| Compound | System | Functional | Remark | Zr 3d5/2 CLS relative to the substrate component [eV] |
|---|---|---|---|---|
| hydroxylated monoclinic ZrO2(-111), with 4.5 bridging OH per nm² | surface Zr atom (bonded to 6 O, and to O of the adsorbate; 1.6 Å below the adsorbate-free surface's top heavy atom; one of 2 alike) beside intact adsorbed hexafluoroacetylacetone (enol), coverage 0.75 per nm² | PBEsol ΔSCF on r2SCAN+rVV10 geometries | its lab check passed, but had no case like this; at best metastable, as a reacted form is lower; a bond of the surface opens; less sure for a transition metal in a compound | -0.18 |